First-principles data

With BEEF-vdW, we obtain for Hg$_3$Cd$_2$S$_2$Te$_3$ in Cm a ΔE$_f$ of -0.2 eV per atom. Calculations on SnHf$_3$ in Cmcm with r²SCAN yield a cell volume per atom of 21 A^3/atom. With PBEsol, we obtain for Sr2BaPBi in P4/mmm a cell volume per atom of 39 A^3/atom. With ωB97X, we obtain for TiBaAs$_2$O$_8$ in P$\bar{3}$ a calculated min. direct gap of 10.04 eV. With PBEsol, we obtain for Ge4SSeTe2 in P4/mmm a ΔE$_f$ of -0.1 eV per atom. Calculations on MnK$_2$Cl$_4$Br$_2$ in I4/mmm (-1.2% uniaxial strain along [001]) with evGW0@r²SCAN yield a calculated band gap of 3.0 eV. With r²SCAN+rVV10, we obtain for CrFCl$_2$ in Immm (+1% biaxial strain in the (001) plane) a total magnetic moment per atom of 0.8 μ_B/atom. Calculations on SnPb$_4$S$_3$Se$_2$ in I4/mmm (at 1 GPa) with LDA yield a cell volume per atom of 25 A^3/atom. Calculations on C$_6$H$_4$S$_4$ in P$\bar{1}$ (at 0.5 GPa) with r²SCAN+D3(BJ) yield a lowest q = 0 optical phonon frequency ν$_{opt}$ (minus sign if imaginary) of 26.04 cm⁻¹. With PET-OMAD-S (machine-learned potential), we obtain for Al$_2$InP$_2$Sb in Cm a cell volume per atom of 25 A^3/atom. With rev-vdW-DF2, we obtain for Sc$_4$Se$_3$Te$_3$ in R$\bar{3}$m a ΔE$_f$ of -1.4 eV per atom. Calculations on Mo$_3$HfN$_4$ in C2/m with PET-OMAD-S (machine-learned potential) yield a G$_{Hill}$ of 184.7 GPa, a Young's modulus E in the Hill approximation of 463.1 GPa, a VRH Poisson's ratio of 0.254, an isotropic aggregate V$_P$ of 7.279 km/s, a speed of sound (shear waves, polycrystal) of 4.181 km/s and a Debye temperature (elastic) of 636.2 K. With r²SCAN, we obtain for Ta5Mn4Ni in P4/mmm a lattice parameter a of 3.051 Å, a cell length c of 15.20 Å, a crystal density of 13.88 g/cm3 and a mean nearest-neighbor separation of 2.633 Å. Calculations on SnAlCuSe$_4$ in Imma with r²SCAN yield an electron effective mass m* of 0.13 m0. Calculations on NbSc$_2$B$_6$ in P6/mmm (+1.8% shear strain between [11-20] and [1-100]) with PBEsol yield a density of electronic states g(E) within roughly 0.2 eV on either side of the Fermi level of 0.181 states/eV per atom, an elastic strain energy of 2.534 meV atom⁻¹ and a shearing stress of 4.834 GPa. With HSE06, we obtain for Sr$_2$CPNIBr in Pm (on the lattice of Ba2CPNIBr) a calculated band gap of 3.6 eV.